Calculated properties

At the r2SCAN level, TaNbO5 (space group Pmc21) shows a ΔH<sub>mix</sub> relative to Ta<sub>2</sub>O<sub>5</sub> (Pbam) and Nb<sub>2</sub>O<sub>5</sub> (Pbam) of 1.440 meV per atom.